Calculated properties

Crystal & Space group & Case & Method & E$_{strained}$ − E$_{unstrained}$ [meV atom⁻¹] & Mean biaxial stress (tension positive) [GPa] \\
\hline
β-Li3PO4 & Pmn21 & +0.75% biaxial strain in the (100) plane & PET-MAD-S 1.6 (machine-learned potential) & 0.494 & 1.073 \\
Si$_{3}$GeSn$_{2}$ & Imm2 & (001) plane strained biaxially by +1% & PET-OMAD-S (machine-learned potential) & 1.406 & 0.893 \\